DFT results

Pt2GaSe3 in #164 by r2SCAN+rVV10 → interband ε2 (3 eV) 17, interband ε2 (5 eV) 8.7
Sc2Ga2Al3 in #12 by r2SCAN meta-GGA → interband ε2 (0.5 eV) 70, interband ε2 (0.75 eV) 48, interband ε2 (1 eV) 36, interband ε2 (1.25 eV) 28, interband ε2 (1.5 eV) 25, interband ε2 (2 eV) 22
ZrNb7 in #166 by r2SCAN meta-GGA → interband ε2 (3 eV) 18, interband ε2 (5 eV) 18
IrZnIn2 in P63/mmc by r2SCAN meta-GGA → interband ε2 (0.5 eV) 12, interband ε2 (0.75 eV) 14, interband ε2 (1 eV) 15, interband ε2 (1.25 eV) 14, interband ε2 (1.5 eV) 11, interband ε2 (2 eV) 15
Cu2GeTe2 in #15 by r2SCAN+rVV10 → interband ε2 (3 eV) 15, interband ε2 (5 eV) 9.2
Cu2SeCl2 in #15 by r2SCAN meta-GGA → interband ε2 (0.5 eV) 19, interband ε2 (0.75 eV) 28, interband ε2 (1 eV) 13, interband ε2 (1.25 eV) 11, interband ε2 (1.5 eV) 8.0, interband ε2 (2 eV) 5.3
Y3PdGe3 in #12 by r2SCAN meta-GGA → interband ε2 (0.5 eV) 48, interband ε2 (0.75 eV) 39, interband ε2 (1 eV) 29, interband ε2 (1.25 eV) 16, interband ε2 (1.5 eV) 12, interband ε2 (2 eV) 14
Sc4Zn2Al5 in P2/m by r2SCAN meta-GGA → interband ε2 (0.5 eV) 95, interband ε2 (0.75 eV) 57, interband ε2 (1 eV) 30, interband ε2 (1.25 eV) 20, interband ε2 (1.5 eV) 17, interband ε2 (2 eV) 16